1. Cu2ZnSiSSe3 (Cm), (010) surface plane, 11.5 Å film: r2SCAN+rVV10 calculated E_g^dir 1.522 eV
2. Ba2NbN3 (C2/c): HSE06 calculated E_g^dir 2.969 eV
3. GeTe2 (C2/c), (001) surface plane, 17.2 Å film: HSE12s calculated E_g^dir 1.079 eV
4. RbAuSeS2 (C2/c), (010) surface, 12.4 Å film: MS0 calculated E_g^dir 2.358 eV
5. MgBiO3 (R-3), (11-20) surface plane, 8.4 Å film: HSE06 calculated E_g^dir 2.316 eV
6. GaAl2B2N5 (Imm2), (010) surface plane, 7.1 Å film: HSE06 calculated E_g^dir 2.790 eV
7. ordered Hg0.6Zn0.4Te (Imm2), (010) surface plane, 11.2 Å film: PBEsol calculated E_g^dir 0.821 eV
8. Al5P3As2, (010) film, about 8 Å thick ({110} on the underlying cubic axes), with Sb for the outermost As: HSE06 calculated E_g^dir 1.970 eV
9. Sr2BeP2 (Cmc21), (100) surface plane, 7.9 Å film: HSE06 calculated E_g^dir 1.513 eV
10. Ba4Bi2O (I4mm), (100) surface, 10.4 Å film: HISS (remark: doubtful: the cells may differ in a second way, such as a distortion that only some of them made, so their differences needn't come from the stated change) calculated E_g^dir 0.630 eV
11. Sr4HgPb2 (R-3m), (11-20) surface, 8.5 Å film: r2SCAN (remark: doubtful: the gap is so narrow that the bands may be crossed or inverted) calculated E_g^dir 0.119 eV
12. Sc3AuO6 (P-1): HSE06 calculated E_g^dir 3.716 eV